Calculations on cubic CrSbTe in No. 198 (calculated at 600 K) with DFT-r2SCAN yield a frequency below which phonons contribute 50% of κ_L of 55 cm⁻¹ and a frequency below which phonons contribute 90% of κ_L of 83 cm⁻¹. With DFT-r2SCAN, we obtain for orthorhombic Rb2Li5B7O14 in No. 40 (remark: signs depend on the cell's orientation) an electronic EO coefficient r23^el of 0.28 pm/V, an electronic EO coefficient r42^el of 0.28 pm/V, an electronic EO coefficient r13^el of 0.28 pm/V, an electronic EO coefficient r33^el of -0.38 pm/V and an electronic EO coefficient r51^el of 0.27 pm/V. With DFT-r2SCAN, we obtain for tetragonal ScGeTaO6 in No. 102 a square of the largest thickness-shear coupling factor k of 2.0 %, a maximum e_31,f of a clamped film of 0.78 C m⁻² and a max. energy harvesting FoM of 2.8 GPa. Calculations on orthorhombic CdZn4Te4S in No. 44 with r²SCAN+rVV10 yield an atomic volume of 27.4 Å³/atom.